DFT results

We ran DD-r²SCANH with spin-orbit coupling on Be3Te4Zn (P-43m) and found that its calculated E_gap is 2.70 eV.